DFT results

Compound & System & Functional & Remark & Nuclear quadrupole coupling constant C_Q of ¹⁷O [MHz] \\
\hline
non-crystalline InGaZnO$_4$ formed by cooling at 270 kelvin per picosecond & O atom (bonded to 2 Ga and 1 Zn; 3.53 Å from the defect) at an O vacancy (charge 0; the missing O was bonded to 2 In and 2 Zn; nearest metals In at 1.4 Å, Zn at 2.0 Å, Zn at 2.0 Å, Zn at 3.3 Å and Ga at 3.3 Å) & HSE06 on r²SCAN geometries & such values missed their lab check; a learned potential made the glass; the structure isn't a minimum in HSE06; includes a lasting rearrangement of the glass & 5.72 \\